{"compound": "SiO2 on the polar faces of 4H-SiC", "system": "C atom (bonded to 3 Si at 1.88 to 1.90 Å and 1 P at 1.89 Å; bonded to the added P; 1.4 Å into the 4H-SiC from the interface at the Si face (0001) of 4H-SiC) at a Si dangling bond (backed by three C) with P in place of the Si (charge 0; 0.6 Å into the 4H-SiC from the interface at the Si face (0001) of 4H-SiC) in a stack", "method": "r²SCAN ΔSCF on HSE06 geometries", "remark": "atoms' shifts narrowly missed their lab check; one small model of the interface", "core-level C 1s binding-energy shift (relative to the same atom without the defect) [eV]": 0.36}
{"compound": "wurtzite GaN", "space_group": "P63mc", "system": "As on N's site next to As on N's site, net spin 1 μB at charge +1 and 0 μB at charge 0", "method": "HISS", "mass-weighted displacement ΔQ between the charge states (+1/0) [amu^½ Å]": 2.76, "largest displacement of an atom between the charge states (+1/0) [Å]": 0.15}
{"compound": "amorphous In-Ga oxide (In:Ga = 3:1)", "system": "O atom (bonded to 3 In and 1 Ga; 3.68 Å from the defect) at an O vacancy (charge +2; the missing O was bonded to 3 In and 1 Ga; nearest metals In at 2.1 Å, Ga at 2.4 Å, In at 2.5 Å, In at 2.7 Å and Ga at 3.3 Å)", "method": "HSE06 on r²SCAN geometries", "remark": "such values missed their lab check; a learned potential made the glass", "quadrupole coupling C_Q of ¹⁷O [MHz]": 2.25}
{"compound": "clean (001) face of HfO2 in the monoclinic phase", "system": "surface Hf atom (bonded to 7 O; 1.2 Å below the adsorbate-free surface's top heavy atom) beside reacted F2 (split into 2 × F (on Hf)), adsorption density 0.95 nm⁻²", "method": "r²SCAN on r²SCAN+rVV10 geometries", "remark": "the surface is metastable, as it has a lower form; other products may be lower", "Bader charge of Hf (ground state) [e]": 2.62, "Bader charge of Hf (with the core hole, counting its charge) [e]": 2.76}
{"compound": "hexagonal lanthanum oxide", "space_group": "P-3m1, no. 164", "system": "lanthanum-site carbon (CLa), total spin moment of 1 μB in the 0 charge state and 0 μB in the -1 charge state, with a metastable structure in the 0 charge state", "method": "r²SCAN", "remark": "it has rearranged away from the named sites; one charge is never the lowest (negative U); one vibration describes it poorly; the host also self-traps holes; from an extrapolated curve; such barriers missed their lab check, and real ones can be far lower", "classical capture barrier from the configuration-coordinate curves (hole capture at charge -1) [eV]": 0.04}
{"compound": "pristine (101) facet of anatase TiO2", "system": "F atom (bonded to C, and to Ti of the surface) of intact adsorbed CHF3, adsorption density 0.86 nm⁻²", "method": "r²SCAN+rVV10", "bond length F-C [Å]": 1.39, "bond length F-Ti (to the surface) [Å]": 2.37, "height above the adsorbate-free surface's top heavy atom [Å]": 1.4}
{"compound": "clean Ru(0001)", "system": "band of the symmetric N-C stretch of CH3 bonded to N (4 modes per cell) at the reacting site after the step Hf(NMe2)4 → Hf(NMe2)3* + NMe2*, 1.0 nm² supercell", "method": "r²SCAN+rVV10", "remark": "such values missed their lab check in r2SCAN+rVV10; the product may have lower forms", "harmonic wavenumber of the band's lowest mode [cm-1]": 918, "harmonic wavenumber of the band's highest mode [cm-1]": 960}
{"compound": "MgO", "space_group": "Fm-3m", "system": "Co on Mg's site, net spin 0 μB at charge +1 and 1 μB at charge 0, in a metastable form at charge 0", "method": "DD-r²SCAN", "remark": "the spin is unsure; a lower electronic state was found", "mass-weighted displacement ΔQ between the charge states (+1/0) [amu^½ Å]": 1.57, "largest displacement of an atom between the charge states (+1/0) [Å]": 0.17}
{"compound": "P42/nmc tetragonal HfO2, K on 6.25% of cation sites, compensating O vacancies on 4.69% of O sites", "system": "zero external stress, random alloy modelled by one Hf30K2O61 SQS", "method": "PBEsol", "remark": "not checked against measurements; the tetragonal cell is distorted, and is tetragonal only on average", "shortest edge of the pseudocubic cell [Å]": 5.093, "middle edge of the pseudocubic cell [Å]": 5.098, "longest edge of the pseudocubic cell [Å]": 5.138}
{"compound": "H2O* dissociation to OH* + H* on CO/Mo(321) with 9.0 CO species/nm²", "system": "1.11 nm² surface supercell", "method": "harmonic transition-state theory on r²SCAN+rVV10//rev-vdW-DF2", "remark": "the same calculation in rev-vdW-DF2 missed its lab check on clean surfaces' barriers; the layer rearranges into a higher form than its reference, and a lower one may exist; the layer has a lower arrangement that the search missed; the search may have missed a lower arrangement of the layer", "log10 of the forward rate constant in s⁻¹ (200 °C)": 3.2, "log10 of the forward rate constant in s⁻¹ (300 °C)": 5.0, "log10 of the forward rate constant in s⁻¹ (400 °C)": 6.2}
{"compound": "reaction Cu(hfac)(vtms)(g) + 3/2 [AlCl3]2(g) + 7/2 H2(g) → CuAl2(s) + Al(hfac)Cl2(g) + vtms(g) + 7 HCl(g)", "system": "hfac: hexafluoroacetylacetonate, vtms: vinyltrimethylsilane, SiC5H12", "method": "CCSD(T) with measured sublimation enthalpies and rev-vdW-DF2's formation energy of the solid", "reaction enthalpy at 298 K [eV]": 7.07}
{"compound": "GaF3(01-12) surface at a six-coordinate site", "system": "reaction Ga(acac)2* + F* + Hacac(g) → Ga(acac)3* + HF(g) at a top Ga atom (originally bonded to 6 F), surface unit cell of 2.01 nm²", "method": "HSE06-D3(BJ)//r²SCAN+rVV10", "remark": "not checked against measurements; a state may be metastable", "reaction energy of the ligand's uptake [eV]": 1.10}
{"compound": "(Na, Ta) co-substituted perovskite BaTiO3 (1 Na on Ba sites and 1 Ta on Ti sites per 8 formula units)", "system": "Cm (No. 8), one SQS, σ_ij = 0", "method": "r²SCAN+rVV10", "remark": "not checked against measurements", "mean bond length of Ta [Å]": 1.991, "shortest bond of Ta [Å]": 1.945, "effective coordination number of Ta": 6, "largest displacement of Ta from its ideal site [Å]": 0.08, "largest displacement of O from its ideal site [Å]": 0.05}
{"compound": "additional rhodium atom in the amorphous Sc2O3 matrix", "system": "q = -1, E_F = E_g/2 above the VBM, average of the lowest-energy sites of all cells", "method": "r²SCAN+rVV10 on r²SCAN geometries", "remark": "not checked against measurements; a learned potential made the glass; the glass settled further in some cells", "solution energy (against bulk Rh) [eV]": 2.98, "solution energy (against a free Rh atom) [eV]": -2.81}
{"compound": "bare Cu(100)", "system": "F atom (bonded to 2 Cu of the surface) of adsorbed atomic F, coverage 0.99 per nm²", "method": "r²SCAN on r²SCAN+rVV10 geometries", "Bader charge of F (ground state) [e]": -0.71, "Bader charge of F (with the core hole, counting its charge) [e]": -0.05, "adsorbate's gain of Bader electrons with the core hole (which overstates the charge transfer)": 0.34}
{"compound": "product complex for the gas-phase ligand-exchange reaction RuOF4 + Al(C2H5)3 → RuO(C2H5)F3 + Al(C2H5)2F", "system": "calculated as a singlet", "method": "ωB97M-V//ωB97X-D3(BJ)", "remark": "not checked against measurements", "enthalpy at 298 K relative to the separated reactants [kJ/mol]": -366.2}
{"compound": "β-Si3N4(0001) at a coverage of 6.0 F nm⁻² plus 6.0 NH nm⁻²", "system": "reaction Si* + F* + C2H6(g) → Si(C2H5)* + HF(g) at a top Si atom (originally bonded to 3 N and 1 F), surface unit cell of 1.50 nm²", "method": "RPBE//r²SCAN+rVV10", "remark": "not checked against measurements", "reaction energy of the ligand's uptake [eV]": 1.92}
{"compound": "Ru(CO)4 adsorbed on Ru/Si-terminated CsCl-type RuSi(110) precovered with 6.2 CH3 per nm²", "system": "0.97 nm² surface supercell", "method": "RPBE//rev-vdW-DF2", "remark": "the same calculation in rev-vdW-DF2 missed its lab check on clean surfaces; the surface itself rearranges; an adsorbed state may be short-lived", "adsorption energy (negative if bound) [eV]": -0.02}
{"compound": "Al2O3/GaN(0001) interface", "system": "O atom (bonded to 3 Al at 1.81 to 1.95 Å; 2.6 Å from the defect's centre; 3.1 Å into the amorphous Al2O3 from the interface at the Ga face (0001) of GaN) at an O vacancy (charge 0; 1.1 Å into the amorphous Al2O3 from the interface at the Ga face (0001) of GaN) in a stack", "method": "HSE06 ΔSCF", "remark": "atoms' shifts narrowly missed their lab check; one small model of the interface; the glass has partly ordered", "core-level O 1s binding-energy shift (relative to the same atom without the defect) [eV]": 0.10}
{"compound": "amorphous In-Ga mixed oxide with a molar In-to-Ga ratio of 1:2", "system": "In atom (bonded to 6 O; 2.95 Å from the defect) at interstitial H (charge -1; as H on metal; nearest metals Ga at 1.6 Å, In at 2.1 Å, Ga at 2.8 Å, Ga at 2.8 Å and Ga at 2.8 Å)", "method": "HSE06 on r²SCAN geometries", "remark": "such values missed their lab check, which had only other elements; a learned potential made the glass; usually not the lowest form at this charge", "quadrupole coupling C_Q of ¹¹⁵In [MHz]": -298}
{"compound": "lanthanum- and scandium-doped Pca2_1 ZrO2 with the two dopants on 3.12% and 3.12% of the cation sites respectively and 1.56% of the O sites vacant for charge compensation", "system": "zero stress, one Zr30LaScO63 SQS supercell, coherent switching, oxygen moving across the cation planes, Pbcm pathway", "method": "HSE06 on r²SCAN+rVV10 geometries", "remark": "not checked against measurements", "switching barrier [meV per formula unit]": 154.6}
{"compound": "product adduct of the vapor-phase abstraction step IrH(CO)4 + O → Ir(CO)4 + OH", "system": "triplet state", "method": "PW6B95-D3(BJ)//ωB97X-D3(BJ)", "remark": "not checked against measurements; strong spin-orbit coupling is left out", "enthalpy at 298 K relative to the separated reactants [kJ/mol]": -141.6}
{"compound": "fluorinated monoclinic HfO2(-111), with 18.3 F per nm²", "system": "reaction Hf(SCH3)* + 3 F* → Hf vacancy + HfF3(SCH3)(g) at a top Hf atom (originally bonded to 6 F; already out on the surface, 6.3 Å from its lattice site), in a rebuilt form of the surface, 1.31 nm² cell", "method": "RPBE//r²SCAN+rVV10", "remark": "not checked against measurements; the surface has many rebuilt forms, and lower ones may exist; the surface is metastable, as it has a lower form", "desorption energy of the etch product [eV]": -0.28}
{"compound": "θ-Al2O3", "space_group": "C2/m", "system": "Mg on Al's site next to Mg on Al's site, charge +1, spin 3/2, on the Al site with 4 O at a mean 1.77 Å and the Al site with 6 O at a mean 1.93 Å, about C1 symmetry, nucleus: O with 1 Al at 1.88 Å and 2 Mg at 1.91 to 2.06 Å, with the most spin", "method": "DD-PBE0 on HSE06 geometries", "isotropic ¹⁷O hyperfine coupling a [MHz]": -17.2, "axial ¹⁷O hyperfine coupling b (A∥ = a + 2b) [MHz]": -43.7, "quadrupole coupling eQVzz/h of ¹⁷O [MHz]": -15.9, "net spin on the atom (in its Voronoi cell) [electrons]": 0.888}
{"compound": "amorphous In-Ga mixed oxide with a molar In-to-Ga ratio of 1:1", "system": "O atom (bonded to 3 In and 1 Ga; 3.14 Å from the defect) at an O vacancy (charge 0; the missing O was bonded to 3 In and 1 Ga; nearest metals In at 1.7 Å, In at 2.0 Å, In at 2.4 Å, Ga at 2.4 Å and Ga at 3.4 Å)", "method": "LAK on r²SCAN geometries", "remark": "such values missed their lab check; a learned potential made the glass; the sign means little, as η is near 1", "quadrupole coupling C_Q of ¹⁷O [MHz]": -3.29}
{"compound": "Y2Si2O7 in non-crystalline form", "system": "reaction Si-O + NH3 → Si-NH2 + H-O of one molecule with one Si-O bond, breaking one 1.65 Å bond picked to give a low-energy product, where the target Si has 4 bonds to O and the outgoing O has 1 to Si and 2 to Y, the breaking one meeting the others at 92° and 122°", "method": "r²SCAN+rVV10", "remark": "this method missed its lab check on reaction energies; a learned potential made the glass; other bonds change too; the search is unsure in glasses with a metal", "reaction energy (from the free gas and the empty glass, negative if favourable) [eV]": -0.02}
{"compound": "TS2 (aqueous Al–N cleavage by HF2⁻, AlF2(H2O)-NHAl(OH)2(H2O) cluster model of AlN)", "system": "3 further explicit waters, etchant at 1 mol/L, a path on which the metal first binds the new group; at this point: Al-F forms", "method": "ωB97M-V/SMD//B3LYP-D4", "Al-N Wiberg bond order (bond to the leaving group)": 0.40, "intrinsic atomic orbital charge on the central Al [e]": 1.53, "intrinsic atomic orbital charge on the leaving N [e]": -1.05, "Al-F Wiberg bond order (forming bond)": 0.10}
{"compound": "amorphous In-Ga mixed oxide with a molar In-to-Ga ratio of 2:1", "system": "O atom (bonded to 3 In and 1 Ga at 1.98 to 2.19 Å), quenched structure 5, no defects", "method": "LAK on r²SCAN geometries", "remark": "such values missed their lab check; a learned potential made the glass", "quadrupole coupling C_Q of ¹⁷O [MHz]": -2.06}
{"compound": "gas-phase reaction of InF3 with (CH3)3CNH2 to form In((CH3)3CNH)F2 by proton transfer and HF elimination", "method": "ωB97X-D3(BJ)", "In-F distance (reacting bond in the first reactant) [Å]": 1.92, "In-F Mayer bond order (reacting bond in the first reactant)": 0.91, "Hirshfeld charge on the In in the first reactant [e]": 0.99, "H-N distance (reacting bond in the second reactant) [Å]": 1.02, "H-N Mayer bond order (reacting bond in the second reactant)": 0.99}
{"compound": "tantalum nitride", "space_group": "P-62m, no. 189", "system": "iodine interstitial (I_i), minimum-energy position, for HI decomposing to dissolved I and free H2", "method": "r²SCAN+rVV10 on rescaled r²SCAN geometries", "remark": "not checked against measurements; the small cell strains the interstitial, raising its energy", "solution energy (without zero-point energy) [eV]": 12.72, "solution energy (with zero-point energy from r2SCAN) [eV]": 12.75}
{"compound": "amorphous 3:1:2 indium-gallium-zinc oxide", "system": "Ga atom (bonded to 4 O; 3.72 Å from the defect) at interstitial H (charge -1; as H on metal; nearest metals Zn at 1.6 Å, Zn at 1.8 Å, Zn at 3.0 Å, Zn at 3.6 Å and Ga at 3.7 Å)", "method": "r²SCAN", "remark": "such values missed their lab check; a learned potential made the glass; usually not the lowest form at this charge; includes a lasting rearrangement of the glass", "quadrupole coupling C_Q of ⁷¹Ga [MHz]": 24.4, "field-gradient asymmetry η": 0.27}
{"compound": "amorphous Si:H at 10 at.% H concentration (cell composition H12Si108)", "system": "reaction Si-H + NH3 → Si-NH2 + H2 of one molecule with one Si-H bond, attack on Si at one representative 1.5 Å bond, its nearest-neighbour distances being 1.50 Å to H and 2.35, 2.36 and 2.36 Å to Si, with the outgoing H attached to 1 Si", "method": "r²SCAN+rVV10", "remark": "not checked against measurements; a learned potential made the glass; some cells of the glass have a lower form", "energy of the molecule beside the bond before it reacts (relative to the free gas and the empty glass) [eV]": 1.19}